Computed values

1. (100) BaMnRuP₂ surface (space group I-4m2, #119), 5.8 Å thick: WC WF 3.24 eV
2. (100) V₃Mo₈ surface (space group C2/m, #12), 14.1 Å thick: r2SCAN+SOC WF 4.32 eV
3. (110) CrNi₅Zn₄ surface (space group P4/mmm, #123), 7.3 Å thick: DFT (r2SCAN) WF 4.65 eV
4. NbMo2Se6, neutral Se vacancy (next to 1 Mo and 2 Nb) in a sheet, 27-atom cell: BEEF-vdW (remark: doubtful) WF 5.55 eV
5. (001) YbNiGa surface (space group Pnma, #62), 3.7 Å thick: DFT (r2SCAN) WF 2.68 eV
6. ScZrBi, film with its surfaces parallel to the (001) planes, slab thickness of about 8 Å, indexed in the ordered cell, Sc atoms nearest the surface replaced with Hf: mTASK WF 2.76 eV
7. Rh2Pt (space group P-3m1), (0001) surface, 19.9 Å film: optB86b-vdW WF 5.47 eV
8. RhPtPd₄, film with its surfaces parallel to the (001) planes, slab thickness of about 13 Å, indexed in the ordered cell, Pd atoms nearest the surface replaced with Cu: DFT-PBEsol WF 4.93 eV